Computed values

Compound	Symmetry	System	Functional	Remark	Result	lab value
ZrTiPd	P4/nmm, #129	(001) plane strained biaxially by +1.6%, remaining dimensions unchanged	rSCAN	-	mean density of states in a window of roughly ±0.2 eV centred on E_F 0.799 states/eV per atom	-
NbCu3	Pm-3m, #221	-	EV93	-	mean density of states in a window of roughly ±0.2 eV centred on E_F 1.764 states/eV per atom; mean Fermi speed 1.959 10⁵ m/s	-
TiRhAs	P-62m, #189	-	LDA	-	mean density of states in a window of roughly ±0.2 eV centred on E_F 0.629 states/eV per atom	-
Ca3Mg3Zn2	P-62m, #189	-	PBEsol+D3	-	mean density of states in a window of roughly ±0.2 eV centred on E_F 0.730 states/eV per atom	-
LaZrGe	P4/nmm	-	optB86b-vdW	-	mean density of states in a window of roughly ±0.2 eV centred on E_F 1.414 states/eV per atom	-
Sr2TiNbO6	I4/m, #87	+2% axial strain in the [110] direction	PBEsol	-	mean density of states in a window of roughly ±0.2 eV centred on E_F 0.213 states/eV per atom; E_strain 4.212 meV/atom; uniaxial stress (tension positive) 5.351 GPa	-
ScMo5	C2/m, #12	at a pressure of 6 GPa	r2SCAN+D3(BJ)	-	mean density of states in a window of roughly ±0.2 eV centred on E_F 0.624 states/eV per atom	-
Zr4Mo	C2/m, #12	fixed Ta4Mo cell	SOGGA	-	mean density of states in a window of roughly ±0.2 eV centred on E_F 1.150 states/eV per atom	-
WTi3C4	I4/mmm, #139	-	mBEEF	-	mean density of states in a window of roughly ±0.2 eV centred on E_F 0.279 states/eV per atom	-
Pd7Zn	Fm-3m	on the lattice of Au7Zn	PBEsol	-	mean density of states in a window of roughly ±0.2 eV centred on E_F 1.771 states/eV per atom	-
Mn3Pb	P63/mmc	-	HSE06	-	mean density of states in a window of roughly ±0.2 eV centred on E_F 0.460 states/eV per atom; near-E_F spin polarization -48.28 %; largest atomic spin magnetic moment 4.366 μB	-
Ti2InN	R-3m, #166	fixed Hf2InN cell	rev-vdW-DF2	-	mean density of states in a window of roughly ±0.2 eV centred on E_F 0.651 states/eV per atom; mean Fermi speed 2.714 10⁵ m/s	-
Mo3Al5	Cmmm, #65	fixed Ta3Al5 cell	MS2	-	mean density of states in a window of roughly ±0.2 eV centred on E_F 0.728 states/eV per atom	-
Ag3Cu	P4/mmm, #123	-	r2SCAN	-	mean density of states in a window of roughly ±0.2 eV centred on E_F 0.268 states/eV per atom; G_VRH 32.98 GPa; Hill-averaged Young's modulus 90.20 GPa; elastic tensor component C11 167.8 GPa; elastic tensor component C12 71.86 GPa; elastic tensor component C13 103.2 GPa	-
Ti2AgNiAl2	P-6m2	-	HSE03	-	mean density of states in a window of roughly ±0.2 eV centred on E_F 0.702 states/eV per atom	-
TaRu3In2	P4/mmm	-	MS-B86bl	-	mean density of states in a window of roughly ±0.2 eV centred on E_F 0.420 states/eV per atom	-
HfTaNbIr	F-43m	-	PBEsol	-	mean density of states in a window of roughly ±0.2 eV centred on E_F 0.792 states/eV per atom; mean Fermi speed 3.570 10⁵ m/s; G_VRH 87.40 GPa; Hill-averaged Young's modulus 231.4 GPa; elastic tensor component C11 355.8 GPa; elastic tensor component C12 150.4 GPa	-
Hf6NiGe2	P-62m, #189	uniaxial strain ∥ [0001]: +1%, transverse dimensions constant	HSE06	-	mean density of states in a window of roughly ±0.2 eV centred on E_F 0.596 states/eV per atom	-
Ta5Cr	P4/mmm, #123	-	mBEEF	-	mean density of states in a window of roughly ±0.2 eV centred on E_F 1.220 states/eV per atom	-
TiTaCSi	Pmm2, #25	fixed TiVCSi cell	HSE06	-	mean density of states in a window of roughly ±0.2 eV centred on E_F 0.451 states/eV per atom	-
L12 PdCu3	-	at a pressure of 3 GPa	r2SCAN	-	mean density of states in a window of roughly ±0.2 eV centred on E_F 0.360 states/eV per atom; mean Fermi speed 7.371 10⁵ m/s	-
Co4Zn	I4/m	-	r2SCAN	-	mean density of states in a window of roughly ±0.2 eV centred on E_F 0.682 states/eV per atom; near-E_F spin polarization -59.18 %; largest atomic spin magnetic moment 1.836 μB	-
Sr3MgO	Pm-3m, #221	-	WC	doubtful	mean density of states in a window of roughly ±0.2 eV centred on E_F 0.778 states/eV per atom	-
NbAuAl2	P4/mmm, #123	(100) in-plane biaxial strain of -2%	rMS-RPBEl	-	mean density of states in a window of roughly ±0.2 eV centred on E_F 0.353 states/eV per atom; mean Fermi speed 4.868 10⁵ m/s; E_strain 10.23 meV/atom; average in-plane normal stress (+ tensile, − compressive) -4.965 GPa	-
Cd4SeTe3	Cmmm, #65	-	PBEsol	-	mean density of states in a window of roughly ±0.2 eV centred on E_F 0.450 states/eV per atom	-
CaVO2H	P4/mmm, #123	-	SOGGA	not the ground state; doubtful	mean density of states in a window of roughly ±0.2 eV centred on E_F 0.391 states/eV per atom; G_VRH 93.68 GPa; Hill-averaged Young's modulus 235.8 GPa; elastic tensor component C11 405.2 GPa; elastic tensor component C12 143.9 GPa; elastic tensor component C13 48.14 GPa	-
purple plague (AuAl2)	-	(001) plane strained biaxially by +2.4%, remaining dimensions unchanged	r2SCAN+SOC	-	mean density of states in a window of roughly ±0.2 eV centred on E_F 0.294 states/eV per atom; mean Fermi speed 10.57 10⁵ m/s	-
L10 NiFe	P4/mmm, #123	uniaxial strain ∥ [100]: +3%, transverse dimensions constant	PBEsol	-	mean density of states in a window of roughly ±0.2 eV centred on E_F 0.653 states/eV per atom; mean Fermi speed 4.419 10⁵ m/s; near-E_F spin polarization -42.44 %; largest atomic spin magnetic moment 2.655 μB; uniaxial stress (tension positive) 10.82 GPa	unstrained Fe0.5Ni0.5 (alloy, Fm-3m): ordered moment 2.6 μB (for Fe, neutron diffraction and magnetometry)
YFe2GeSi	I4mm, #107	(001) in-plane biaxial strain of -0.75%	r2SCAN	doubtful: it relaxed to a cell whose proportions differ from the given one's by over 8%	mean density of states in a window of roughly ±0.2 eV centred on E_F 0.301 states/eV per atom; near-E_F spin polarization 8.47 %; largest atomic spin magnetic moment 2.701 μB; E_strain 1.379 meV/atom; average in-plane normal stress (+ tensile, − compressive) -1.837 GPa	-
WPt2Ni	I4/mmm, #139	fixed TaPt2Ni cell	HISS	-	mean density of states in a window of roughly ±0.2 eV centred on E_F 0.359 states/eV per atom; near-E_F spin polarization 32.01 %; largest atomic spin magnetic moment 0.540 μB	-
Sn2AsS	R-3m, #166	uniaxial strain ∥ [11-20]: -3.6%, transverse dimensions constant	r2SCAN	-	mean density of states in a window of roughly ±0.2 eV centred on E_F 0.432 states/eV per atom; mean Fermi speed 7.486 10⁵ m/s; uniaxial stress (tension positive) -3.709 GPa	-
AgAuO2	Cmcm, #63	fixed NaAuO2 cell	AM05	-	mean density of states in a window of roughly ±0.2 eV centred on E_F 0.070 states/eV per atom	-